* Ga2TeSe (R3m), sheet, 3 layers: PBE+D3(BJ) ⟨d_NN⟩ 2.513 Å, distance between the outermost atomic planes 21.02 Å, mean interlayer spacing ⟨d⟩ 8.062 Å
* Fe2P-type palladium silicide, (10-10) slab, 22.2 Å thin film: DFT-LDA ⟨d_NN⟩ 2.412 Å, geometric slab thickness excluding atomic radii 20.65 Å, minimum atomic pair distance r_min 2.328 Å